Computed values

the formation of solid molybdenum from Mo(PF3)6(g) and 2 O3(g) with release of 6 POF3(g) was studied in ωB97M(2) with measured sublimation enthalpies (remark: the same calculation in ωB97M-V missed its lab check), where its ΔH_298K for the reaction equals -18.44 eV. Within ωB97M(2) with measured sublimation enthalpies, the reaction RuO4(g) + 1/3 (CH3)3CNH2(g) → Ru(s) + 4/3 CO2(g) + 1/3 NH3(g) + 4/3 H2O(g) (remark: the same calculation in ωB97M-V missed its lab check) is found to have a ΔH_298K for the reaction of -5.79 eV.